Simulation summary

Calculations on Cu substituting for Mn in H2MnO2 (space group C2/m) (1 in 6) with LAK yield a net spin moment of the cell of 4 μB and a largest spin moment on one atom of 4.552 μB.
Calculations on the neutral C vacancy (site 4 of 5) in SnSi4C5 (space group R3m, no. 160) (supercell of 40 atoms) with r²SCAN (remark: doubtful: the moment doesn't fit the electron count, so bands are partly filled on this k-mesh) yield a net spin moment of the cell of 1.125 μB and a largest spin moment on one atom of 0.211 μB.
With mBJ, we obtain for substitutional N on the O site in rutile-type SiO2 (12.5% N-doped) a net spin moment of the cell of 1 μB and a largest spin moment on one atom of 0.652 μB.
With WC, we obtain for substitutional Zn on the B site in CaB2H8 (space group P42/m, no. 84) (25% Zn-doped) (remark: doubtful) a net spin moment of the cell of 0.197 μB and a largest spin moment on one atom of 0.005 μB.
With GGA-PBE, we obtain for substitutional Hg on the Ga site (site 2 of 2) in GaAl2N3 (space group Cm, no. 8) (1-in-6 replacement) a net spin moment of the cell of 1 μB and a largest spin moment on one atom of 0.150 μB.
Calculations on substitutional In on the Sn site in BaSnF6 (space group R-3, no. 148) (1-in-4 replacement) with PBE+D3 yield a net spin moment of the cell of 1 μB and a largest spin moment on one atom of 0.107 μB.
Calculations on the neutral Li vacancy in LiNbF6 (space group R-3, no. 148) (supercell of 32 atoms) with GGA-PBEsol yield a net spin moment of the cell of 1 μB and a largest spin moment on one atom of 0.084 μB.
Calculations on a neutral Cd vacancy in CdH2O2 (space group P-3m1) (30-atom cell) with r²SCAN+rVV10 yield a net spin moment of the cell of 2 μB and a largest spin moment on one atom of 0.261 μB.
With WC, we obtain for the neutral In vacancy (site 1 of 5) in In5GaAs5Sb (space group P3m1, no. 156) (supercell of 48 atoms) (remark: doubtful: the moment doesn't fit the electron count, so bands are partly filled on this k-mesh) a net spin moment of the cell of 0.727 μB and a largest spin moment on one atom of 0.088 μB.
Calculations on substitutional Mn on the Zn site (site 1 of 3) in MgZnO2 (space group P3m1, no. 156) (1-in-9 replacement) with RPBE yield a net spin moment of the cell of 5 μB and a largest spin moment on one atom of 4.519 μB.
With r²SCAN+D3(BJ), we obtain for the neutral In vacancy in InGa2P3 (space group P63mc, no. 186) (supercell of 36 atoms) (remark: doubtful) a net spin moment of the cell of 1.027 μB.
With rVV10, we obtain for substitutional Bi on the Mo site (site 1 of 3) in WMo3Se2Te6 (space group P3m1, no. 156) (1-in-9 replacement) (remark: doubtful: the moment doesn't fit the electron count, so bands are partly filled on this k-mesh) a net spin moment of the cell of 0.501 μB and a largest spin moment on one atom of 0.187 μB.